Formula & Symmetry & Functional & Average nearest-neighbor distance around Li (CN = 2) [Å] & Average nearest-neighbor distance around Na (CN = 2) [Å] \\
\hline
NaLiH4O2BrI & Pm & DFT (r2SCAN) & 1.994 & 2.413 \\